DFT results

Formula & Symmetry & System & Method & Result \\
\hline
CdBe$_{3}$Se$_{2}$Te$_{2}$ & Pm, #6 & - & PET-OMAD-S (machine-learned potential) & ΔE$_{f}$ -0.49 eV/atom \\
AgAl$_{4}$ & P-6m2, #187 & +2% equibiaxial strain in (11-20) & DFT (PBEsol) & cell volume per atom 16.6 Å3/atom \\
MoReS$_{3}$Se & P3m1, #156 & +0.5% equibiaxial strain in (0001) & PBE+D3(BJ) & density of states within about 0.2 eV of the Fermi energy 0.427 states/eV per atom; strain energy E$_{s}$ 0.546 meV/atom; mean biaxial stress (tension positive) 0.867 GPa \\
CoCl$_{2}$ & - & two-dimensional crystal, uniaxially strained in-plane by +0.5%, normal to a shortest lattice vector & HSEsol & conduction band minimum below the vacuum level 4.19 eV \\